Computed values

With r²SCAN+rVV10, we obtain for ZrN2O5 (P-1) an energy of formation of -1.51 eV/atom. With DFT (r2SCAN), we obtain for the (10-11) surface of FeRu (P63/mmc) a work function of 4.55 eV. In the lab, P2O5 (amorphous) shows an optical gap of 8.6 eV (UV absorption edge). Calculations on P2O5 (Fdd2) with hybrid DFT (HSE06) yield a calculated band gap of 7.67 eV. With DFT (r2SCAN), we obtain for a CaSnN2(10-14) slab (R-3m) a surface energy of 0.91 J/m2. With DFT (r2SCAN), we obtain for LaIn3O6 (P-3m1) a net moment of 0.00 μB/atom. With r²SCAN+U, we obtain for BaCu2O3 (Fddd) a volume of 14.4 Å³/atom. With DFT (r2SCAN), we obtain for Mn3GaN (Pm-3m) a magnetisation with spins free to turn of 0.00 T and a lead of the lowest order, collinear or not, over parallel spins of 181 meV per magnetic atom. With DFT (r2SCAN), we obtain for PbY2ZrO6 (R3) (remark: with spin-orbit coupling) an energy above competing phases of 84 meV/atom. Calculations on Ge2SbTe2 (R3m) with vdW-DF3-opt2 yield a volume of 28.2 Å³/atom. Calculations on CrWF7 (P21) with r²SCAN+U+rVV10 (remark: the magnetic order is undecided) yield a net moment of 0.17 μB/atom. Calculations on CsMoO3F (P-421m) with HSE06, on r²SCAN+rVV10's cells yield a HSE06 gap's change for 1% of stretch in the plane of 153 meV. With DFT (r2SCAN), we obtain for Sc2Mn5 (P-1) a density of 5.23 g/cm³, an energy above competing phases of 41 meV/atom, a cohesive energy of 3.54 eV/atom and a states at Fermi level of 0.84 per eV per atom. With r²SCAN+U, we obtain for a NaFe2CrOF8(010) slab (Pnma) a surface energy of 0.85 J/m2. Calculations on Ag2CuSbO4 (C2/m) with r²SCAN+rVV10 (remark: the magnetic order is undecided) yield a largest atomic moment of 0.67 μB, a magnetisation of 0.00 T, a size of the spin polarisation at Fermi level of 0.00 % and a lead of parallel spins over the best other order of -4 meV per magnetic atom. With DFT (r2SCAN), we obtain for a KAg(NO3)F(111) slab (P212121) a surface energy of 0.24 J/m2. Calculations on Ca2Mg3CdNiS7 (R3m) with DFT (r2SCAN) yield a density of 3.43 g/cm³, an energy above competing phases of 74 meV/atom and a cohesive energy of 4.08 eV/atom.